{"formula": "Re diffusion along the coincidence interface of Mo(001) with TiN(001)", "case": "8:9 lattice match, 45° rotation, strains of -0.7% and -0.7% in TiN", "xc": "RPBE", "remark": "the same calculation in r2SCAN missed its lab check; an idealized interface", "energy barrier for migration along [010] of the pair formed by Re on a Mo site and a Mo vacancy [eV]": 2.20, "energy barrier for migration along [-100] of the pair formed by Re on a Mo site and a Mo vacancy [eV]": 2.20, "diffusion barrier of the Re interstitial or interstitialcy along [010] [eV]": 2.20, "diffusion barrier of the Re interstitial or interstitialcy along [-100] [eV]": 2.20}